Calculated properties

ZnSiN2 (R3m, No. 160), under an applied pressure of 20 GPa
functional: r2SCAN+D4
theoretical Eg^dir: 1.646 eV